{"compound": "Na2TiF6 (sodium hexafluorotitanate)", "space_group": "P-62m", "method": "PET-MAD-S 1.6 (machine-learned potential)", "polycrystalline shear modulus in the Voigt-Reuss-Hill approximation [GPa]": 31.79, "Hill-averaged Young's modulus [GPa]": 82.95, "elastic stiffness coefficient c11 [GPa]": 127.9, "elastic stiffness coefficient c12 [GPa]": 66.97, "elastic stiffness coefficient c13 [GPa]": 34.67, "elastic stiffness coefficient c33 [GPa]": 115.7}
{"compound": "ZnHgS2 (zinc mercury sulfide)", "space_group": "P3m1", "method": "Stillinger-Weber (force field)", "polycrystalline shear modulus in the Voigt-Reuss-Hill approximation [GPa]": 27.91, "Hill-averaged Young's modulus [GPa]": 75.51, "elastic stiffness coefficient c11 [GPa]": 129.4, "elastic stiffness coefficient c12 [GPa]": 66.75, "elastic stiffness coefficient c13 [GPa]": 62.38, "elastic stiffness coefficient c33 [GPa]": 127.5}
{"compound": "AgCu2AsS4", "space_group": "I-42m", "method": "PBEsol", "polycrystalline shear modulus in the Voigt-Reuss-Hill approximation [GPa]": 25.75, "Hill-averaged Young's modulus [GPa]": 69.70, "elastic stiffness coefficient c11 [GPa]": 103.3, "elastic stiffness coefficient c12 [GPa]": 72.46, "elastic stiffness coefficient c13 [GPa]": 67.41, "elastic stiffness coefficient c33 [GPa]": 94.09}
{"compound": "Hg4STe3", "space_group": "Amm2", "method": "Stillinger-Weber (force field)", "polycrystalline shear modulus in the Voigt-Reuss-Hill approximation [GPa]": 15.60, "Hill-averaged Young's modulus [GPa]": 42.15, "VRH Poisson's ratio": 0.351, "polycrystalline longitudinal elastic wave velocity vl [km/s]": 2.900, "polycrystalline shear wave velocity [km/s]": 1.391, "ΘD (elastic) [K]": 147.7}
{"compound": "CdZn3W4O16", "space_group": "P2", "method": "PET-OMAD-S+D3(BJ) (machine-learned potential)", "polycrystalline shear modulus in the Voigt-Reuss-Hill approximation [GPa]": 50.91, "Hill-averaged Young's modulus [GPa]": 137.5, "VRH Poisson's ratio": 0.351, "polycrystalline longitudinal elastic wave velocity vl [km/s]": 5.237, "polycrystalline shear wave velocity [km/s]": 2.511, "ΘD (elastic) [K]": 376.4}
{"compound": "BIn4P2Sb3", "space_group": "R3m", "method": "PBEsol", "polycrystalline shear modulus in the Voigt-Reuss-Hill approximation [GPa]": 24.65, "Hill-averaged Young's modulus [GPa]": 64.21, "elastic stiffness coefficient c11 [GPa]": 84.48, "elastic stiffness coefficient c12 [GPa]": 36.77, "elastic stiffness coefficient c13 [GPa]": 33.02, "elastic stiffness coefficient c33 [GPa]": 117.5}
{"compound": "Hf-Ni-Sn compound HfNi6Sn", "space_group": "P-6m2", "method": "MACE-MPA-0 (machine-learned potential)", "polycrystalline shear modulus in the Voigt-Reuss-Hill approximation [GPa]": 60.73, "Hill-averaged Young's modulus [GPa]": 163.2, "elastic stiffness coefficient c11 [GPa]": 258.2, "elastic stiffness coefficient c12 [GPa]": 144.6, "elastic stiffness coefficient c13 [GPa]": 120.6, "elastic stiffness coefficient c33 [GPa]": 278.6}
{"compound": "Lu3Sb2Se2Y", "space_group": "Cm", "method": "SevenNet-0 (machine-learned potential)", "polycrystalline shear modulus in the Voigt-Reuss-Hill approximation [GPa]": 24.71, "Hill-averaged Young's modulus [GPa]": 66.93, "VRH Poisson's ratio": 0.354, "polycrystalline longitudinal elastic wave velocity vl [km/s]": 3.647, "polycrystalline shear wave velocity [km/s]": 1.732, "ΘD (elastic) [K]": 196.9}
{"compound": "AgCaLaSeTe2", "space_group": "Cmcm", "method": "PET-OMat-S (machine-learned potential)", "polycrystalline shear modulus in the Voigt-Reuss-Hill approximation [GPa]": 17.13, "Hill-averaged Young's modulus [GPa]": 45.13, "VRH Poisson's ratio": 0.317, "polycrystalline longitudinal elastic wave velocity vl [km/s]": 3.323, "polycrystalline shear wave velocity [km/s]": 1.720, "ΘD (elastic) [K]": 185.1}
{"compound": "AlAs4BGaIn", "space_group": "Pm", "method": "PBEsol", "polycrystalline shear modulus in the Voigt-Reuss-Hill approximation [GPa]": 40.83, "Hill-averaged Young's modulus [GPa]": 103.2, "VRH Poisson's ratio": 0.264, "theoretical Vickers hardness (Hv, empirical model) [GPa]": 6.166, "polycrystalline longitudinal elastic wave velocity vl [km/s]": 5.029, "polycrystalline shear wave velocity [km/s]": 2.847}
{"compound": "Cs4I3F", "space_group": "Pm-3m", "method": "LDA", "polycrystalline shear modulus in the Voigt-Reuss-Hill approximation [GPa]": 5.71, "Hill-averaged Young's modulus [GPa]": 15.10, "highest Γ-point phonon frequency of the simulation cell [cm-1]": 93.21, "VRH Poisson's ratio": 0.322, "polycrystalline longitudinal elastic wave velocity vl [km/s]": 2.317, "polycrystalline shear wave velocity [km/s]": 1.188}
{"compound": "IrPdSi (iridium palladium silicide)", "space_group": "F-43m", "method": "PET-OMat-S (machine-learned potential)", "polycrystalline shear modulus in the Voigt-Reuss-Hill approximation [GPa]": 76.37, "Hill-averaged Young's modulus [GPa]": 203.8, "elastic stiffness coefficient c11 [GPa]": 389.6, "elastic stiffness coefficient c12 [GPa]": 112.0, "elastic stiffness coefficient c44 [GPa]": 50.01, "VRH Poisson's ratio": 0.334}
{"compound": "AgScS2 (silver scandium sulfide)", "space_group": "P3m1", "method": "PET-OMAD-S (machine-learned potential)", "polycrystalline shear modulus in the Voigt-Reuss-Hill approximation [GPa]": 21.67, "Hill-averaged Young's modulus [GPa]": 59.36, "elastic stiffness coefficient c11 [GPa]": 109.3, "elastic stiffness coefficient c12 [GPa]": 49.70, "elastic stiffness coefficient c13 [GPa]": 61.54, "elastic stiffness coefficient c33 [GPa]": 122.1}
{"compound": "BiCd2ClI2Mg", "space_group": "Pm", "method": "PBEsol", "polycrystalline shear modulus in the Voigt-Reuss-Hill approximation [GPa]": 5.02, "Hill-averaged Young's modulus [GPa]": 13.55, "VRH Poisson's ratio": 0.349, "polycrystalline longitudinal elastic wave velocity vl [km/s]": 2.157, "polycrystalline shear wave velocity [km/s]": 1.038, "ΘD (elastic) [K]": 103.3}
{"compound": "Hg3Zn4Se7 (mercury zinc selenide)", "space_group": "I-4m2", "method": "PET-OMAD-S (machine-learned potential)", "polycrystalline shear modulus in the Voigt-Reuss-Hill approximation [GPa]": 20.95, "Hill-averaged Young's modulus [GPa]": 55.96, "elastic stiffness coefficient c11 [GPa]": 89.55, "elastic stiffness coefficient c12 [GPa]": 30.57, "elastic stiffness coefficient c13 [GPa]": 48.76, "elastic stiffness coefficient c33 [GPa]": 74.77}
{"compound": "Sc2PbTiO6 (scandium lead titanium oxide)", "space_group": "R3", "method": "MACE-MPA-0 (machine-learned potential)", "polycrystalline shear modulus in the Voigt-Reuss-Hill approximation [GPa]": 54.44, "Hill-averaged Young's modulus [GPa]": 144.4, "elastic stiffness coefficient c11 [GPa]": 234.0, "elastic stiffness coefficient c12 [GPa]": 116.6, "elastic stiffness coefficient c13 [GPa]": 85.61, "elastic stiffness coefficient c33 [GPa]": 212.9}
{"compound": "NaAgN2O6", "space_group": "R-3", "method": "MACE-MPA-0 (machine-learned potential)", "polycrystalline shear modulus in the Voigt-Reuss-Hill approximation [GPa]": 9.69, "Hill-averaged Young's modulus [GPa]": 25.94, "highest Γ-point phonon frequency of the simulation cell [cm-1]": 1294, "energy of mixing ΔE_mix (reference states: NaNO3 and AgNO3, both in space group R-3c) [meV atom⁻¹]": -0.636, "VRH Poisson's ratio": 0.338, "polycrystalline longitudinal elastic wave velocity vl [km/s]": 3.580}
{"compound": "ClCuF5LiSr", "space_group": "P1", "method": "SevenNet-0 (machine-learned potential)", "polycrystalline shear modulus in the Voigt-Reuss-Hill approximation [GPa]": 16.59, "Hill-averaged Young's modulus [GPa]": 44.19, "highest Γ-point phonon frequency of the simulation cell [cm-1]": 412.1, "energy of mixing ΔE_mix (reference states: LiSrCuF6 and LiSrCuCl6, both in space group P312) [meV atom⁻¹]": -4.977, "VRH Poisson's ratio": 0.332, "polycrystalline longitudinal elastic wave velocity vl [km/s]": 4.286}
{"compound": "Pd-Au-Co-Sn compound PdAuCoSn2", "space_group": "P3m1", "method": "PET-OMat-S (machine-learned potential)", "polycrystalline shear modulus in the Voigt-Reuss-Hill approximation [GPa]": 24.34, "Hill-averaged Young's modulus [GPa]": 67.98, "elastic stiffness coefficient c11 [GPa]": 142.1, "elastic stiffness coefficient c12 [GPa]": 100.7, "elastic stiffness coefficient c13 [GPa]": 81.71, "elastic stiffness coefficient c33 [GPa]": 170.7}
{"compound": "Y2Pt6B (yttrium platinum boride)", "space_group": "Fm-3m", "method": "SevenNet-l3i5 (machine-learned potential)", "remark": "doubtful: the cell is unstable against strain in DFT", "polycrystalline shear modulus in the Voigt-Reuss-Hill approximation [GPa]": 31.11, "Hill-averaged Young's modulus [GPa]": 88.25, "elastic stiffness coefficient c11 [GPa]": 237.9, "elastic stiffness coefficient c12 [GPa]": 150.9, "elastic stiffness coefficient c44 [GPa]": 24.80, "VRH Poisson's ratio": 0.418}
{"compound": "LiNaSSeZn", "space_group": "Cm", "method": "PET-OMAD-S+D3(BJ) (machine-learned potential)", "polycrystalline shear modulus in the Voigt-Reuss-Hill approximation [GPa]": 26.63, "Hill-averaged Young's modulus [GPa]": 66.52, "highest Γ-point phonon frequency of the simulation cell [cm-1]": 466.1, "energy of mixing ΔE_mix (reference states: NaLiZnSe2 and NaLiZnS2, both in space group P3m1) [meV atom⁻¹]": 4.690, "VRH Poisson's ratio": 0.249, "polycrystalline longitudinal elastic wave velocity vl [km/s]": 4.596}
{"compound": "Sc-Ir-Pd compound Sc2IrPd", "space_group": "P4/mmm", "method": "MACE-MPA-0 (machine-learned potential)", "polycrystalline shear modulus in the Voigt-Reuss-Hill approximation [GPa]": 45.66, "Hill-averaged Young's modulus [GPa]": 122.7, "elastic stiffness coefficient c11 [GPa]": 188.9, "elastic stiffness coefficient c12 [GPa]": 98.96, "elastic stiffness coefficient c13 [GPa]": 113.6, "elastic stiffness coefficient c33 [GPa]": 149.9}
{"compound": "Mg3ZnO2S2", "space_group": "C2", "method": "PBEsol", "polycrystalline shear modulus in the Voigt-Reuss-Hill approximation [GPa]": 27.77, "Hill-averaged Young's modulus [GPa]": 75.36, "highest Γ-point phonon frequency of the simulation cell [cm-1]": 510.9, "energy of mixing ΔE_mix (reference states: Zn2OS and Mg2OS, both in space group I-42d) [meV atom⁻¹]": -1.944, "VRH Poisson's ratio": 0.357, "polycrystalline longitudinal elastic wave velocity vl [km/s]": 6.407}
{"compound": "Cu-Rh-Pt compound CuRh2Pt", "space_group": "I4/mmm", "method": "MACE-MPA-0 (machine-learned potential)", "polycrystalline shear modulus in the Voigt-Reuss-Hill approximation [GPa]": 89.38, "Hill-averaged Young's modulus [GPa]": 235.7, "elastic stiffness coefficient c11 [GPa]": 283.9, "elastic stiffness coefficient c12 [GPa]": 186.0, "elastic stiffness coefficient c13 [GPa]": 174.8, "elastic stiffness coefficient c33 [GPa]": 308.2}
{"compound": "Ir-Ag-Cu-Al compound IrAgCu2Al4", "space_group": "Cmm2", "method": "PET-OMat-S (machine-learned potential)", "polycrystalline shear modulus in the Voigt-Reuss-Hill approximation [GPa]": 27.76, "Hill-averaged Young's modulus [GPa]": 77.88, "VRH Poisson's ratio": 0.403, "polycrystalline longitudinal elastic wave velocity vl [km/s]": 4.688, "polycrystalline shear wave velocity [km/s]": 1.891, "ΘD (elastic) [K]": 262.6}
{"compound": "RbTaOI2Br2", "space_group": "C2", "method": "HSE06+D3(BJ)", "polycrystalline shear modulus in the Voigt-Reuss-Hill approximation [GPa]": 15.11, "Hill-averaged Young's modulus [GPa]": 36.70, "highest Γ-point phonon frequency of the simulation cell [cm-1]": 596.7, "energy of mixing ΔE_mix (reference states: RbTaOBr4 and RbTaOI4, both in space group C2) [meV atom⁻¹]": 1.102, "VRH Poisson's ratio": 0.214, "polycrystalline longitudinal elastic wave velocity vl [km/s]": 2.728}
{"compound": "Cd3Pt4Ag", "space_group": "I4/mmm", "method": "PET-OMAD-S (machine-learned potential)", "polycrystalline shear modulus in the Voigt-Reuss-Hill approximation [GPa]": 49.97, "Hill-averaged Young's modulus [GPa]": 136.1, "elastic stiffness coefficient c11 [GPa]": 210.3, "elastic stiffness coefficient c12 [GPa]": 125.0, "elastic stiffness coefficient c13 [GPa]": 150.2, "elastic stiffness coefficient c33 [GPa]": 209.6}
{"compound": "In2Ga3N5 (indium gallium nitride)", "space_group": "R3m", "method": "PBEsol", "polycrystalline shear modulus in the Voigt-Reuss-Hill approximation [GPa]": 73.56, "Hill-averaged Young's modulus [GPa]": 191.3, "elastic stiffness coefficient c11 [GPa]": 273.8, "elastic stiffness coefficient c12 [GPa]": 102.6, "elastic stiffness coefficient c13 [GPa]": 88.04}
{"compound": "BaCd2O3 (barium cadmium oxide)", "space_group": "Immm", "method": "MACE-MPA-0 (machine-learned potential)", "polycrystalline shear modulus in the Voigt-Reuss-Hill approximation [GPa]": 30.64, "Hill-averaged Young's modulus [GPa]": 82.80, "VRH Poisson's ratio": 0.351, "polycrystalline longitudinal elastic wave velocity vl [km/s]": 4.376, "polycrystalline shear wave velocity [km/s]": 2.095, "ΘD (elastic) [K]": 276.8}
{"compound": "SnSi3O8", "space_group": "C2/m", "method": "PET-OMAD-S (machine-learned potential)", "polycrystalline shear modulus in the Voigt-Reuss-Hill approximation [GPa]": 167.4, "Hill-averaged Young's modulus [GPa]": 413.3, "VRH Poisson's ratio": 0.235, "polycrystalline longitudinal elastic wave velocity vl [km/s]": 9.650, "polycrystalline shear wave velocity [km/s]": 5.682, "ΘD (elastic) [K]": 906.9}
{"compound": "CsK3Te2 (cesium potassium telluride)", "space_group": "P-4m2", "method": "PET-MAD-S 1.6 (machine-learned potential)", "polycrystalline shear modulus in the Voigt-Reuss-Hill approximation [GPa]": 5.47, "Hill-averaged Young's modulus [GPa]": 14.37, "elastic stiffness coefficient c11 [GPa]": 20.71, "elastic stiffness coefficient c12 [GPa]": 9.70, "elastic stiffness coefficient c13 [GPa]": 7.90, "elastic stiffness coefficient c33 [GPa]": 22.64}
{"compound": "Fe2RuIn3", "space_group": "P4/mmm", "method": "SevenNet-l3i5 (machine-learned potential)", "polycrystalline shear modulus in the Voigt-Reuss-Hill approximation [GPa]": 29.11, "Hill-averaged Young's modulus [GPa]": 80.38, "elastic stiffness coefficient c11 [GPa]": 118.4, "elastic stiffness coefficient c12 [GPa]": 97.04, "elastic stiffness coefficient c13 [GPa]": 116.3, "elastic stiffness coefficient c33 [GPa]": 171.7}